La2NiGeO6 (P21/c) / r2SCAN+U / electrons per atom (filled shells, Ge 4s): 0.6 / band centre from the valence band top (filled shells, Ge 4s): -7.71 eV / electrons per atom (filled shells, Ge 4p): 0.9 / band centre from the valence band top (filled shells, Ge 4p): -4.77 eV / electrons per atom (filled shells, O 2p): 4.9 / band centre from the valence band top (filled shells, O 2p): -2.43 eV
Mg16ZrAl12 (R3m) / r²SCAN / electrons per atom (filled shells, Zr 4d): 3.5 / band centre from the Fermi level (filled shells, Zr 4d): -1.84 eV / electrons per atom (filled shells, Al 3p): 3.0 / band centre from the Fermi level (filled shells, Al 3p): -3.30 eV
Sc6GaP2Se3 (C2/m) / r²SCAN / electrons per atom (filled shells, Sc 3d): 1.8 / band centre from the Fermi level (filled shells, Sc 3d): -2.91 eV / electrons per atom (filled shells, Ga 4s): 1.3 / band centre from the Fermi level (filled shells, Ga 4s): -6.26 eV / electrons per atom (filled shells, Ga 4p): 2.6 / band centre from the Fermi level (filled shells, Ga 4p): -1.46 eV
TiCoCuIn (F-43m) / r²SCAN / electrons per atom (filled shells, Ti 3d): 3.0 / band centre from the Fermi level (filled shells, Ti 3d): -2.00 eV / electrons per atom (filled shells, Co 3d): 7.8 / band centre from the Fermi level (filled shells, Co 3d): -2.44 eV / electrons per atom (filled shells, Cu 3d): 9.7 / band centre from the Fermi level (filled shells, Cu 3d): -3.71 eV
BiNiO3 (bismuth nickelate) (R3) / r2SCAN+U / electrons per atom (filled shells, O 2p): 5.0 / band centre from the valence band top (filled shells, O 2p): -3.32 eV
Y4Zr2In3N3 (C2/c) / r²SCAN / electrons per atom (filled shells, In 5p): 2.2 / band centre from the Fermi level (filled shells, In 5p): -1.99 eV / electrons per atom (filled shells, N 2p): 4.1 / band centre from the Fermi level (filled shells, N 2p): -4.16 eV
C5H3N3O2 (P21/c) / r2SCAN+rVV10 / electrons per atom (filled shells, N 2p): 3.5 / band centre from the valence band top (filled shells, N 2p): -4.67 eV
LaNi2Rh3 (P6/mmm) / r²SCAN / electrons per atom (filled shells, Rh 4d): 8.3 / band centre from the Fermi level (filled shells, Rh 4d): -2.58 eV